Calculated properties

Calculations on the N-O pair (N off-centre on a vacant Ni site and O off-centre on a vacant Ni site) in NiAl (space group Pm-3m) (CsCl type structure, 108-site supercell, 2.65 Å apart, on lattice sites 4.05 Å apart, sharing 2 host neighbours, N beside 4 Al and 1 Ni, O beside 4 Al and 1 Ni) with r2SCAN yield a shortest O-Al interatomic distance of 1.92 angstrom and an off-centre shift of oxygen relative to its lattice site of 1.22 angstrom.
Calculations on interstitial O paired with F sitting off-centre in the Al vacancy in Al (space group #225) (108-atom host supercell, solutes separated by 2.67 Å, no host atom adjacent to both, 3 aluminum atoms around F and 3 around O) with r2SCAN yield a shortest O-Al interatomic distance of 1.80 angstrom.